First-principles data

| Formula | Symmetry | Case | Method | Remark | Result |
|---|---|---|---|---|---|
| α-Al2O3 | R-3c | Ta dopant on an Al site (Ta_Al), charge state +2 | PBEsol | - | interatomic separation r(Ta-O) for the 3 O atoms closest to Ta 1.91 Å; stretching force constant between tantalum and each of its 3 nearest oxygen atoms 18.4 eV/Å²; d(Ta–O) for the 4th–6th nearest O atoms 2.04 Å; radial spring constant between tantalum and the 4th to 6th closest oxygen atoms 7.3 eV/Å² |
| amorphous SiO2 with 4.1 OH/nm² | - | benzotriazole adsorbed, at a gas pressure of 10 Pa, in a 1.45 nm² simulation cell | transition-state theory on HSE06-D3(BJ)//r2SCAN+rVV10 | not checked against measurements; one patch of a glass that a learned potential made; the slab has a lower form | log10 of the equilibrium site occupancy (fraction of sites) by the intact molecule at 250 °C, neglecting reactions -0.6 |
| isolated neutral Li–Sc atom pair | - | lowest electronic state found, relative to the separated-atom limit | scalar-relativistic MP2 | not checked against measurements | pair potential V(r) at r = 0.7 Å 76.31 eV; pair potential V(r) at r = 0.8 Å 50.62 eV; pair potential V(r) at r = 0.9 Å 33.29 eV; pair potential V(r) at r = 1 Å 21.83 eV; pair potential V(r) at r = 1.1 Å 14.46 eV; pair potential V(r) at r = 1.2 Å 9.796 eV |
| PtCd | P4/mmm | (100) top surface, current along [010], single crystal with fully diffuse surfaces | r2SCAN + a Boltzmann size-effect model | not checked against measurements; its bulk resistivity comes from a calculation that missed its lab check | ρ(295 K) of a square wire, w = h = 5 nm 36.6 uOhm cm; ρ(295 K) of a square wire, w = h = 10 nm 20.8 uOhm cm; ρ(295 K) of a square wire, w = h = 20 nm 12.6 uOhm cm |
| transition state in the aqueous oxidation of the Si-Ge bond of Si(OSiH3)(GeH3)2-GeH3 (a cluster model of SiGe under its native oxide) by peracetic acid | - | 3 further explicit waters, etchant at 1 mol/L, one-step oxidation; at this point: Si-O forms, Ge-O forms, Si-Ge breaks, O-O breaks and H transfer | ωB97M-V/SMD//B3LYP-D4 | - | Wiberg bond order (WBO) of the silicon–germanium bond to the leaving group 0.73; central Si atomic charge (IAO) 0.78 e; IAO partial charge of the leaving germanium atom 0.21 e; forming-bond Si–O Wiberg index 0.47 |
| 8-formula-unit anatase TiO2 cell containing 2 Er_Ti and 1 oxygen vacancy (V_O) | - | lowest-energy configuration found, zero stress, space group P1, axes of the ideal anatase cell with a ≤ b | r2SCAN+rVV10 | this method missed its lab check; the anatase cell is probably only metastable; the anatase cell is partly reconstructed | soft-mode wavenumber along a 515 cm⁻¹; soft phonon frequency for polarization along b 122 cm⁻¹; soft-mode frequency along the c axis 87 cm⁻¹; fractional soft-mode contribution to ε_ion along a 0.08; b-axis soft-mode contribution normalized to the b-axis ionic dielectric constant 0.19; relative contribution of the soft mode to the lattice dielectric constant along c 0.11 |
| bare Ru(0001) surface | - | MoCl5 adsorbed on a full inhibitor layer of aniline (bound by aniline → C6H6N* + ½ H2; 1.9 per nm²), surface cell area 1.57 nm² | r2SCAN+rVV10 | not checked against measurements; the inhibitors move aside, over an unknown barrier | molecular ΔE_ads (negative for binding) -4.34 eV |
| amorphous InGaZnO4 cooled from the melt at 3 K/ps | - | O atom (bonded to 1 In, 1 Ga and 1 Zn at 1.82 to 2.09 Å), undefected host, quenched structure no. 5 | r2SCAN | such values missed their lab check; a learned potential made the glass | C_Q (e²qQ/h) of ¹⁷O 5.73 MHz; ηQ 0.55 |
| bare TiSi2(001) in the C54 phase | - | MoF6 adsorbed, surface cell area 1.57 nm² | r2SCAN+rVV10 | a lower, reacted state exists; includes a rearrangement of the surface; the adsorbed molecule has a nearly broken bond; the slab has a lower form | minimum interatomic distance between Mo of the adsorbed molecule and Si of the substrate surface 2.42 Å; minimum interatomic distance between F of the adsorbed molecule and Si of the substrate surface 1.73 Å; minimum interatomic distance between F of the adsorbed molecule and Ti of the substrate surface 1.97 Å; largest Mo-F bond stretch on adsorption 21 %; sum of the Bader net atomic charges over the adsorbed molecule -2.42 e |
| gas-phase reaction SiMe3(NMe2) → SiMe3 + NMe2 | - | - | a collision-limit estimate on ωB97M(2)//PBE0-D3(BJ) | not checked against measurements | maximum possible log10 k∞ at 200 °C, k∞ in s⁻¹ -25.0; maximum possible log10 k∞ at 300 °C, k∞ in s⁻¹ -17.3; maximum possible log10 k∞ at 400 °C, k∞ in s⁻¹ -11.8 |
| cubic Cu | Fm-3m | interstitial B at the 60° dislocation with Burgers vector b = 1/2⟨110⟩, b = 1/2⟨110⟩, line direction ⟨110⟩, slip plane (111), defect spacing of 7.6 Å along the line | RPBE on PBEsol geometries | the same calculation in r2SCAN missed its lab check | binding energy to the dislocation (positive = attractive) 0.59 eV |
| hexagonal Ba5Ga5Pb | P-6m2 | relaxed using the r2SCAN functional | r2SCAN | - | product of bulk resistivity and electron mean free path for current along a, with constant mean free path 34.9 ×10⁻¹⁶ Ω m²; (ρ₀λ)_c, constant mean free path 43.6 ×10⁻¹⁶ Ω m²; constant-mean-free-path ρλ (harmonic mean over the three principal axes) 37.4 ×10⁻¹⁶ Ω m² |